DFT results

Compound, Symmetry, System, Theory, Remark, ²⁹Si a_iso [MHz], Axial spin-dipolar term b of the ²⁹Si A-tensor (A∥ = a_iso + 2b) [MHz]
diamond cubic Si, Fd-3m, "B on Si's site next to interstitial Co, charge 0, spin 1, about C3v symmetry, nucleus: Si with 4 Si at 2.36 to 2.41 Å and 1 Co at 2.44 Å, 2.44 Å from the atom with the most spin, mean of 3 alike", r²SCAN on HSE06 geometries, the isotropic part lacks core polarization, -12.7, 1.69